Computed values

At the hybrid DFT (HSE06) level, F on O's site next to Nb on Hf's site in monoclinic HfO2 (space group P21/c) (charge +1, spin 1/2, on the O site with 3 Hf at a mean 2.08 Å, about C1 symmetry, nucleus: Hf with 7 O at 2.04 to 2.25 Å, 3.56 Å from the atom with the most spin) (remark: hardly checked against measurements for such a metal; the isotropic part lacks core polarization) shows an isotropic hyperfine coupling constant of ¹⁷⁷Hf of 8.35 MHz and an axial part (A∥ − A$_{iso}$)/2 of the ¹⁷⁷Hf hyperfine tensor of 0.44 MHz.
At the r²SCAN+rVV10 level, the reaction Si-O-H* + SiH3(NiPr2) → Si-O-SiH3* + HNiPr2 (next cycle's ligand exchange; following O-H* + SiCl4 → O-SiCl3* + HCl and then O-SiCl3* + H2O → O-SiCl2(OH)* + HCl and then O-SiCl2(OH)* + H2O → O-SiCl(OH)2* + HCl and then O-SiCl(OH)2* + H2O → O-Si(OH)3* + HCl; the grafted Si is bonded to one O of the surface) on OH-terminated α-cristobalite SiO$_{2}$(101) with 4.9 OH nm⁻² as single silanols (1.63 nm² cell) shows a new Si-O bond length in the product of 1.64 angstrom and a new H-O bond length in the product of 0.96 angstrom.
At the hybrid DFT (HSE06) level, Cl replacing O neighboring Nb replacing Zr in monoclinic zirconium oxide (charge +1, spin 1/2, on the O site with 3 Zr at a mean 2.09 Å, about C1 symmetry, nucleus: O with 2 Zr at 2.08 to 2.10 Å and 1 Nb at 2.11 Å, 2.11 Å from the atom with the most spin) shows a Fermi contact hyperfine coupling a$_{iso}$ of ¹⁷O of 0.97 MHz, an axial component of the ¹⁷O hyperfine tensor, (A∥ − A$_{iso}$)/2 of -5.30 MHz, a ¹⁷O quadrupole coupling constant of -2.50 MHz, an asymmetry parameter η of 0.69, a spin density integrated over the atom's Voronoi cell of 0.044 electrons and a l = 1 component of the spin population in the atom's PAW sphere of 0.014 electrons.
At the HSE06-D3(BJ)//r²SCAN+rVV10 level, the reaction O-H* + In(acac)3 → O-In(acac)2* + Hacac (first ligand exchange) on hydroxyl-terminated β-Ga$_{2}$O$_{3}$(010), 5.8 terminal OH and 5.8 bridging OH per nm² (1.37 nm² cell) (remark: not checked against measurements; a bond of the adsorbed molecule has already changed) shows an energy of adsorption before reaction, with negative values for bound states of -2.14 eV.
According to r²SCAN+rVV10//rev-vdW-DF2, HCOOH* → HCOO* + H* on EtCp-precovered Rh(111) (1.9 EtCp/nm²) (1.57 nm² cell) (remark: not checked against measurements; the slab's lower magnetic state isn't used) has a ΔE of reaction with adsorbates at infinite separation of -0.88 eV.
According to DFT (r2SCAN), Sb replacing B in tantalum diboride (space group P6/mmm) has a Sb Bader charge of -0.58 e, a local magnetic moment on Sb of 0 μ_B, an Ω$_{rel}$ of 23.1 Å³, a shortest Sb-B interatomic distance of 2.10 angstrom and a shortest Sb-Ta interatomic distance of 2.67 angstrom.
According to ωB97M-V without VV10//ωB97X-D3(BJ), gaseous Ti(SiMe3)(OMe)3 (name: trimethoxo(trimethylsilyl)titanium) (remark: not checked against measurements) has an electronic contribution to the mean static polarizability of 24.1 Å³.
According to binary-encounter-Bethe (BEB) theory on G0W0 levels//ωB97X-D3(BJ), gaseous InMe2(NHMe) (name: dimethyl(methylamido)indium) (remark: this method missed its lab check) has a peak electron-impact total ionization cross section (TICS) of 17.3 Å².
According to ωB97M-V//ωB97X-D3(BJ), the protolytic elimination of HCl from SnHCl + H$_{2}$ to form SnH$_{2}$ in the gas phase has a ΔH of reaction at 298 K of 121.2 kJ/mol, a molar Gibbs energy change on reaction at 100 °C and a pressure of 1 bar of 116.7 kJ/mol, a molar Gibbs energy change on reaction at 200 °C and a pressure of 1 bar of 115.8 kJ/mol, a molar Gibbs energy change on reaction at 300 °C and a pressure of 1 bar of 115.0 kJ/mol and a molar Gibbs energy change on reaction at 400 °C and a pressure of 1 bar of 114.3 kJ/mol.
At the PBEsol ΔSCF on r²SCAN geometries level, an O atom (bonded to 4 Al at 1.79 to 2.27 Å; 3.5 Å from the defect's centre; 3.5 Å into the amorphous Al2O3 from the electrode's outer plane) at N on O's site (1.0 Å outside the electrode's outer plane) in a stack of metal-insulator-metal stack (amorphous Al$_{2}$O$_{3}$, Mo(110) electrodes, O excess of 6.2 atoms/nm²) (remark: atoms' shifts narrowly missed their lab check; one small model of the interface; the stack has a lower, rebuilt form; includes a wider rearrangement of the stack; atoms move off their sites; the shift's zero is unsure by a few tenths of an eV) shows an O 1s binding energy shift with respect to the average in defect-free amorphous Al$_{2}$O$_{3}$ at 3–5.5 Å from the metal of 0.07 eV, an initial-state binding-energy shift ΔE$_{init}$ of O 1s w.r.t. the site average in pristine a-Al$_{2}$O$_{3}$ at a distance of 3 to 5.5 Å from the metal of 0.19 eV and a screening part of the O 1s XPS chemical shift, measured from the mean line position 3–5.5 Å away from the metal in amorphous Al$_{2}$O$_{3}$ with the defect absent of -0.12 eV.
According to transition-state theory on rev-vdW-DF2 with r²SCAN+rVV10's prefactor, Nb/Si(100)-p(2×2) (single adatom, clean surface with buckled dimers) (remark: the same calculation in r2SCAN+rVV10 missed its lab check on barriers; assumes that the spin changes freely along the path) has a single-path hopping rate in the most favorable direction at 25 °C of 5e-20 s⁻¹, a single-path hopping rate in the most favorable direction at 100 °C of 1.5e-13 s⁻¹, a single-path hopping rate in the most favorable direction at 250 °C of 3.6e-06 s⁻¹ and a single-path hopping rate in the most favorable direction at 400 °C of 0.044 s⁻¹.
According to rev-vdW-DF2, the reaction RuCl4* → RuCl3* + Cl* on Ru/Si-terminated CsCl-type RuSi(110) precovered with 4.1 I per nm² (0.97 nm² cell) (remark: this method missed its lab check on clean surfaces' barriers; the saddle has no imaginary mode on a rigid slab; the layer rearranges into a higher form than its reference, and a lower one may exist) has an E$_{a}$,app (from the gas-phase reactant) of -2.32 eV and a ΔE$_{TS}$ relative to the clean surface (gas-phase reference for both) of 1.66 eV.